Simulation summary

| Crystal | Space group | Case | Functional | Bader charge of Mo (in the lowest state) [e] | Magnetic moment of Mo (in the lowest state) [μB] | Relaxation volume (in the lowest state) [Å³] | Shortest Mo-Si distance (in the lowest state) [Å] | Shortest Mo-Ni distance (in the lowest state) [Å] |
|---|---|---|---|---|---|---|---|---|
| Ni2Si | Pnma | Mo migration by the vacancy mechanism, on Ni's site, paired with a vacancy of Ni, axes b < a < c | DFT (r2SCAN) | 0.48 | 0 | 2.1 | 2.45 | 2.62 |